compound; space group; system; functional; remark; result; observed
Sn2Pt9Sc; P4/mmm; neutral platinum vacancy (site 3 of 4), 24-atom simulation cell, with respect to the elemental phases; SevenNet-l3i5 (machine-learned potential); -; E_form 0.86 eV; -
Ag3ScY2S6; P31m; -; HSE06; -; E_f -1.51 eV/atom; -
Ag8Cr; I4/mmm; -; PBEsol+DMFT; -; "largest lasting magnetic moment of any d shell in the paramagnetic regime 4.604 Bohr magnetons; largest unscreened (instantaneous) d-shell local moment 4.650 Bohr magnetons"; -
NiPt3Fe2; P4/mmm; -; HSE06; -; magnetic moment 1.47 μB per atom; -
BiSn2Au; R3m; (11-20) face, d_slab = 8.5 Å; r2SCAN; -; "mean NN distance 2.833 Å; slab thickness between the outermost nuclei 7.112 Å; shortest nearest-neighbor distance 2.730 Å"; -
BiIn2Cu2Co2Sb; Pm; -; HSE06; -; calculated E_g 0.00 eV; -
In2Rh; Fm-3m; (111) face, d_slab = 3.6 Å; LDA+SOC; doubtful: it includes the strain energy of another functional's geometry; surface energy per unit area 1.05 J m-2; -
ZrHf4N4; I4/m; -; r²SCAN+SOC; -; D(E) averaged from about 0.4 eV below to about 0.4 eV above E_F 0.364 states/eV per atom; -
Al7Cu; P4/mmm; cobalt replacing copper, 1 of 4 replaced; HSE06; -; D(E) averaged from about 0.4 eV below to about 0.4 eV above E_F 0.314 states/eV per atom; -
ordered Sc7Hf0.5Ti0.5; Amm2; neutral scandium vacancy (site 1 of 7), 32-atom supercell; r²SCAN+SOC; -; D(E) averaged from about 0.4 eV below to about 0.4 eV above E_F 1.527 states/eV per atom; -
InVO4; Pnc2; neutral In-on-V antisite, 24-atom cell; HSE06; -; "calculated max. energy gap near E_F 2.456 eV; calculated energy gap between occupied and unoccupied states 0.433 eV; net spin magnetic moment per cell 2 Bohr magnetons; highest spin moment of any atom 0.503 Bohr magnetons"; -
RhMoTi3; Cmcm; -; PET-MAD-S 1.6 (machine-learned potential); -; volume per atom 15.7 Å^3/atom; -
K2SBrCl5; I4mm; -; TPSS; -; harmonic average of the effective mass of holes over crystal directions 1.987 m₀; -
GaHf3N; Cmcm; neutral nitrogen self-interstitial, 30-atom supercell; PBEsol; -; D(E) averaged from about 0.4 eV below to about 0.4 eV above E_F 0.454 states/eV per atom; -
CuRh3Mg4; I4/mmm; -; SevenNet-0 (machine-learned potential); -; volume per atom 15.3 Å^3/atom; -
Nb5TaC3Se6; Cm; -; r²SCAN+D3(BJ); -; "crystal density 7.391 g/cm^3; mean NN distance 2.383 Å; cell length a 5.753 Å; b lattice parameter 9.966 Å; c lattice constant 9.256 Å; lattice angle β of the conventional cell 102.0 degrees"; -
La4Rh; I41/amd; Sr substituting for La, 1 in 24; PBEsol; -; energy of substitution 0.39 eV; -
Co2CaSi2; -; (100)-oriented film, ~10 Å thick; PBEsol; -; D(E) averaged from about 0.2 eV below to about 0.2 eV above E_F 0.666 states/eV per atom; -
AlAgYLa; F-43m; neutral lanthanum vacancy, 32-atom supercell; N12; -; D(E) averaged from about 0.4 eV below to about 0.4 eV above E_F 0.883 states/eV per atom; -
YPd6Al; P4/mmm; neutral Y vacancy, 32-atom cell, from the pure elements; PBEsol; -; E_form 5.46 eV; -
ZnAu4Ge; Fddd; (010) face, d_slab = 11.3 Å; HSE06; doubtful: it includes the strain energy of another functional's geometry; surface energy per unit area 0.81 J m-2; -
VCr3; P4/mmm; -; N12; -; D(E) averaged from about 0.4 eV below to about 0.4 eV above E_F 0.684 states/eV per atom; -
BiCs2F6; P-3m1; (10-10) face, d_slab = 5.6 Å; r2SCAN; -; workfunction 4.92 eV; -
NbTiHf2Si8; Pm; -; r2SCAN; -; "cell length a 7.192 Å; b lattice parameter 3.616 Å; c lattice constant 7.312 Å"; -
Au5Zn4Al; P4/mmm; Ag substituting for Zn (next to 1 Al, 8 Au and 5 Zn), 1 in 16; LDA; -; D(E) averaged from about 0.4 eV below to about 0.4 eV above E_F 0.230 states/eV per atom; -
NbSe2; P63/mmc; Li substituting for Nb (site 1 of 2), 1 in 12; HISS; -; D(E) averaged from about 0.4 eV below to about 0.4 eV above E_F 0.501 states/eV per atom; -
cuprous chromite; C2/m; neutral antisite copper on the chromium sublattice, 32-atom supercell; PBEsol; -; "mean outward displacement of first-shell atoms from the defect site 0.067 Å; largest host-atom relaxation distance 0.094 Å"; -
Cu4Pd4Mn; I4/mmm; -; MACE-MPA-0 (machine-learned potential); -; B_0 145 GPa; -
η-carbide-type Cu2Ti4O; -; hafnium replacing titanium (6-fold site), 1 of 16 replaced; PBEsol; -; "D(E) averaged from about 0.4 eV below to about 0.4 eV above E_F 0.883 states/eV per atom; electron spin polarization in an energy window around E_F -1.97 %; net spin magnetic moment per cell 1.165 Bohr magnetons; highest spin moment of any atom 0.069 Bohr magnetons"; -
La3GeS2; P-3m1; -; PBEsol; -; calculated E_g 0.00 eV; -
NbTa5N3; R3; titanium replacing tantalum (site 3 of 3), 1 of 20 replaced; r2SCAN; -; D(E) averaged from about 0.4 eV below to about 0.4 eV above E_F 0.406 states/eV per atom; -
cubic dicalcium stannide; Fm-3m; silicon replacing tin, 1 of 8 replaced; HSE06; -; "calculated max. energy gap near E_F 0.947 eV; calculated energy gap between occupied and unoccupied states 0.947 eV"; undoped Ca2Sn (Pnma): band gap = 0.9 eV (298 K)